Computed values

β-silicon nitride, N-site C adjacent to Si-site Ge, charge +1, on the N site with 3 Si at 1.73 Å / r²SCAN (remark: such values missed their lab check) / initial-state N 1s binding-energy shift from the perfect crystal (one atom 2.9 Å from the defect's centre) 0.49 eV / initial-state N 1s binding-energy shift from the perfect crystal (one atom 3.1 Å from the defect's centre) 0.39 eV / initial-state N 1s binding-energy shift from the perfect crystal (one atom 3.2 Å from the defect's centre) 0.73 eV / initial-state Si 2p binding-energy shift from the perfect crystal (one atom 3.4 Å from the defect's centre, the lower in value of 2 sorts there) 0.40 eV / initial-state Si 2p binding-energy shift from the perfect crystal (one atom 3.4 Å from the defect's centre, the higher in value of 2 sorts there) 0.95 eV / initial-state Si 2p binding-energy shift from the perfect crystal (one atom 3.5 Å from the defect's centre) 0.95 eV
O vacancy with added NH near the interface of amorphous SiO<sub>2</sub> on amorphous InGaZnO<sub>4</sub>, 1.2 Å into the amorphous InGaZnO4 from interface 2 / r²SCAN (remark: one site in one model; not checked against measurements) / binding energy (positive if bound) relative to a free NH radical (charge +1 before and after) 3.47 eV / binding energy (positive if bound) relative to a free NH radical (charge 0 before and after) 4.87 eV / binding energy (positive if bound) relative to a free NH radical (Fermi level at the CBM of amorphous InGaZnO4) 4.87 eV
a free-standing (110) film of 6 cation layers cut from tetragonal (P42/nmc) ZrO2, indexed on a 3.6 × 3.6 × 5.2 Å cell, at +3% biaxial strain, bare, held to its symmetry / PBEsol on r2SCAN+rVV10 geometries (remark: not checked against measurements; keeps its phase only while its symmetry is held) / surface energy (mean of both faces, relative to the equally strained crystal) 2.00 J/m2 / energy relative to the bulk monoclinic (P21/c) phase without strain 744.5 meV per cation / magnitude of the difference between its faces' vacuum levels 0.01 eV
amorphous InGaZnO4 of low density (5.24 g/cm³), O atom (bonded to 1 In, 1 Ga and 1 Zn; 3.22 Å from the defect) at an O vacancy (charge +2; the missing O was bonded to 2 Ga and 1 Zn; nearest metals Ga at 2.3 Å, Ga at 2.8 Å, Zn at 3.4 Å and In at 4.0 Å) / r²SCAN (remark: such values missed their lab check; a learned potential made the glass) / quadrupole coupling C_Q of ¹⁷O 4.59 MHz / field-gradient asymmetry η 0.78
isolated neutral Sc–Cs atom pair, lowest electronic state found / scalar-relativistic r2SCAN / energy of the next electron configuration found above the lowest (2.6 Å apart) 0.47 eV / energy of the next electron configuration found above the lowest (2.8 Å apart) 0.40 eV / energy of the next electron configuration found above the lowest (3 Å apart) 0.32 eV
CCHCC adsorbed on the Al/Ir-terminated IrAl(110) surface / rev-vdW-DF2 (remark: this method missed its lab check) / formation energy (against CH4(g) and H2(g)) 6.56 eV
amorphous SiO<sub>2</sub> bearing 4.1 OH groups per square nanometer, surface O atom (bonded to Si, and to Si of the adsorbate; 0.4 Å below the adsorbate-free surface's top heavy atom) beside the adsorbed product of the step O-H* + Si(nPr)Cl3 → O-Si(nPr)Cl2* + HCl, coverage 0.69 per nm² / r2SCAN on r2SCAN+rVV10 geometries (remark: one small patch, and a learned potential made the glass; the surface is metastable, as it has a lower form; the product may have lower forms) / Bader charge of O (ground state) -1.62 e / Bader charge of O (with the core hole, counting its charge) -0.91 e
In-Ga-Zn oxide (amorphous, 1:1:4 metal atomic ratio), H atom (neighbours Zn at 1.63 Å (which has 3 O), Zn at 1.67 Å (3 O); nearest O at 2.41 and 2.85 Å) at an O vacancy holding one H (charge -1; as H on metal; the missing O was bonded to 1 Ga and 2 Zn; nearest metals Zn at 1.6 Å, Zn at 1.7 Å, Zn at 2.1 Å, Zn at 2.2 Å and Zn at 3.3 Å) / HSE06 on r2SCAN geometries (remark: such values missed their lab check, which had only other elements; a learned potential made the glass; it may ionize in a larger cell; metals trap two of the electrons, and in HSE06 such forms are almost never as stable as charge +1; includes a lasting rearrangement of the glass) / quadrupole coupling C_Q of ²H 0.082 MHz / field-gradient asymmetry η 0.20
PdTa (P4/nmm), r2SCAN structure / r2SCAN + spin-orbit coupling / ballistic conductance per area (across the (001) plane) 0.433 ×10¹⁵ S/m² / ballistic conductance per area (across the (100) plane) 0.721 ×10¹⁵ S/m² / ballistic conductance per area (across the (110) plane) 0.688 ×10¹⁵ S/m² / ballistic conductance per area (across the (101) plane) 0.662 ×10¹⁵ S/m² / ballistic conductance per area (across the (111) plane) 0.667 ×10¹⁵ S/m²
4H-silicon carbide, C-site F adjacent to a vacancy on the Si sublattice, 4H polytype, charge -2, spin 1/2, on the hexagonal site of Si and the quasi-cubic site of C, about C1 symmetry, nucleus: Si with 4 C at 1.84 to 1.89 Å, 1.84 Å from the atom with the most spin / HSE (remark: the isotropic part lacks core polarization) / isotropic ²⁹Si hyperfine coupling a 31.8 MHz / axial ²⁹Si hyperfine coupling b (A∥ = a + 2b) 0.81 MHz
gaseous B2Cl4, name: diboron tetrachloride / ωB97X-D3(BJ) / B-Cl bond length 1.742 Å / B-B distance 1.688 Å
MeSH adsorbed on Mo(110), with half a layer of O in threefold hollows (2×1), coverage 0.89 per nm², intact / r2SCAN+rVV10 (remark: at best metastable, as a reacted form is lower in r2SCAN+rVV10) / deformation energy of the surface 0.15 eV / deformation energy of the adsorbate 0.01 eV / interaction energy of the deformed adsorbate and surface -1.33 eV / nonlocal dispersion term of the adsorption energy -0.34 eV / zero-point energy change on adsorption 0.06 eV / highest harmonic wavenumber of the adsorbate 3159 cm-1